Simulation summary

## a 5-atom Ru cluster on bare β-Mo2N(001), lowest form found, unreacted with the surface
r2SCAN+rVV10 results
remark: this method missed its lab check; rests on an intact structure that is metastable against reacting with the surface; the slab's magnetism may be an artefact
binding energy per atom against isolated adatoms (positive if bound): 0.37 eV
energy to detach one atom as an isolated adatom: 0.68 eV
energy to split into adsorbed clusters of 3 and 2 atoms: 1.54 eV